Calculated properties

With DFT-PBEsol, we obtain for Ca$_{2}$PBr (R-3m, no. 166) a n$_{∞}$ (orientational average) of 2.430.